DFT results

crystal; theory; zero-point energy change on adsorption (ΔZPE) [eV]; net Bader charge of the adsorbate [e]; adsorbate-induced work function change, one adsorbate per 1.01 nm² [eV]; upper end of the adsorbate's harmonic vibrational spectrum [cm-1]
AlH2Cl on the mixed aluminum/ruthenium-terminated RuAl (110) surface; rev-vdW-DF2; 0.02; 0.53; 0.43; 1780